First-principles data

r²SCAN+rVV10 gives the reaction NH3(g) → N(surface) + 3/2 H2(g) on N-adsorbed Si(100) (θ = 3.4 N/nm², clean starting surface: p(2×2), buckled dimers) (1.18 nm² slab cell) (remark: this method missed its lab check on metals; a rebuilt layer, which a real surface needn't reach) an integral reaction energy at this coverage, averaged from zero coverage of -0.45 eV.